orthorhombic ZrGe2 (zirconium digermanide) (space group Fddd); DFT (r2SCAN) (remark: without LO-TO splitting); highest phonon wavenumber at q = 0 (without LO–TO splitting): 259 cm^-1
CaSiN2 (space group I-42d); DFT-PBEsol; hole conductivity effective mass (directional harmonic mean): 1.272 m_e; isotropic shear modulus μ (Hill approximation): 78.10 GPa; polycrystalline Young's modulus (Hill): 198.2 GPa; elastic stiffness c11: 346.8 GPa; elastic stiffness c12: 72.28 GPa
tetragonal NiFeNbSi2 (space group I-4m2), same cell size and shape as ZrFeNiSi2; DFT-PBEsol; lowest zone-center optical phonon frequency (negative if imaginary): 113.8 cm^-1
rhombohedral Ni6Te3Se (space group R3), same cell size and shape as Pd6Te3Se; DFT (r2SCAN) (remark: without LO-TO splitting); highest phonon wavenumber at q = 0 (without LO–TO splitting): 202 cm^-1
orthorhombic AgC4N3 (silver(I) tricyanomethanide) (space group Ima2); HSE06+D3; calculated direct gap Eg,dir: 4.906 eV
tetragonal Sn5CoLa (space group P4/mmm); DFT-PBEsol (remark: without LO-TO splitting); highest phonon wavenumber at q = 0 (without LO–TO splitting): 170 cm^-1
orthorhombic Au3Ta (space group Pmmn); DFT (r2SCAN); lowest zone-center optical phonon frequency (negative if imaginary): 51.62 cm^-1
orthorhombic SnNi2La2 (space group Immm); PET-OMat-S (machine-learned potential); lowest zone-center optical phonon frequency (negative if imaginary): 86.11 cm^-1
tetragonal Ga2SbP (space group P-4m2); DFT (r2SCAN); mixing energy relative to GaP and GaSb in the F-43m structure: 78.98 meV atom⁻¹
monoclinic AlGa2B3N2As4 (space group Cm); DFT-PBEsol; density ρ: 5.040 g/cm³; average distance from each atom to its closest neighbor: 1.915 Å; lattice parameter a: 17.98 Å; unit cell dimension b: 3.404 Å; cell parameter along the c axis: 6.005 Å; β angle of the conventional unit cell: 109.2 °
K2SnCl2I4 (space group C2/m); hybrid DFT (HSE06); calculated energy band gap: 1.7 eV
monoclinic SnGe5S2Te4 (space group Cm), under uniaxial strain of +2% in the [100] direction, other dimensions fixed; hybrid DFT (HSE06); calculated energy band gap: 0.7 eV
tetragonal AlInZnS4 (space group I-4), (100)-plane biaxial strain: +3%; DD-RSH-CAM; calculated direct gap Eg,dir: 3.767 eV
CuAu-ordered copper aluminium disulphide; PET-OMAD-S (machine-learned potential); isotropic shear modulus μ (Hill approximation): 32.91 GPa; polycrystalline Young's modulus (Hill): 87.84 GPa; elastic stiffness c11: 146.9 GPa; elastic stiffness c12: 47.72 GPa; elastic stiffness c13: 73.74 GPa; elastic stiffness c33: 113.0 GPa
LaRu2SiAs (space group I4mm), +1% biaxial strain in the (001) plane, other dimensions held; LDA+SOC; density of states within about 0.2 eV of the Fermi energy: 0.457 states/eV per atom
trigonal Ga2Au2ScCa (space group P-3m1), same cell size and shape as SrScAu2Ga2; DFT (r2SCAN); density of states within about 0.2 eV of the Fermi energy: 0.425 states/eV per atom